At the a mean-field microkinetic model on r2SCAN+rVV10//rev-vdW-DF2 (worse than guessing on published processes) level, two-step thermal ALD of Rh on Rh(211), with a (cyclopentadienyl)dicarbonylrhodium dose followed by a N2H4 dose (doses: 10 Pa for 2 s then 100 Pa for 10 s, with 5 s purges) (remark: this model missed its lab check; every site acts as a step edge in the model; the precursor already loosens a ligand as it lands; the model has no sink for the precursor's carbon, so any that stays limits growth; the slab's lower magnetic state isn't used; self-limited growth, with solid C favoured) shows a net GPC (Rh, 300 °C) of 0.59 atoms/nm².